Calculated properties

DFT-PBEsol run on ScAl3As4S16 (#82) finished: maximum phonon frequency at Γ (simulation cell) = 470.7 cm-1
DFT-PBEsol run on Li8SnGeO8 (#38) finished: maximum phonon frequency at Γ (simulation cell) = 720.9 cm-1, formation energy referenced to the Cmcm phases of Li4GeO4 and Li4SnO4 = 4.099 meV/atom